First-principles data

With HISS, we obtain for interstitial H near the interface of amorphous Al2O3 on amorphous InGaZnO4 (5.2 Å into the amorphous Al2O3 from interface 2, bonded to 1 O at charge +1, bonded to 1 Al at charge -1) (remark: one site in one model; a metastable level in HSE06; the same calculation in HSE06 missed its lab check) a 0/-1 trap level above the valence band edge of amorphous InGaZnO4 of 2.46 eV.
Calculations on antipolar Pbca-HfO2 with 6.25% of the host cations replaced by lutetium and 6.25% by tantalum (zero pressure, one Hf28Lu2Ta2O64 SQS) with DFT (PBEsol) (remark: not checked against measurements) yield a ΔE vs. Pca2_1 of -16.3 meV per formula unit.
With PBEsol ΔSCF on r2SCAN+rVV10 geometries, we obtain for a surface Ru atom (bonded to O and 9 Ru, and to N of the adsorbate; 0.9 Å below the adsorbate-free surface's top heavy atom) beside intact adsorbed HfCp(NMe2)3 on Ru(0001) with one hcp-bound O atom per four top-layer Ru atoms (2×2 periodicity) (adsorbed at an areal density of 0.99/nm²) (remark: its lab check passed, but had no case like this) a Ru 3d5/2 core-electron binding energy (CEBE) from EF on a scale anchored to one measured line of 280.14 eV and a ΔBE(Ru 3d5/2) vs. the substrate peak of 0.15 eV.
With r2SCAN meta-GGA, we obtain for a Ga atom (bonded to 5 O; 3.21 Å from the defect) at an O vacancy (charge 0; the missing O was bonded to 3 Ga; nearest metals Ga at 1.4 Å, Ga at 1.5 Å, Ga at 2.1 Å, Ga at 3.2 Å and Ga at 3.3 Å) in amorphous Ga-Zn-O with Ga:Zn = 5:1 (remark: such values missed their lab check; a learned potential made the glass) a ⁷¹Ga NMR quadrupolar coupling parameter C_Q of 21.7 MHz and an EFG tensor asymmetry of 0.81.